Simulation summary

[LDA] NiAu2Zn (P4mm): density of states within about 0.2 eV of the Fermi energy = 0.435 states/eV per atom, Fermi-surface average of v_F = 6.834 10⁵ m/s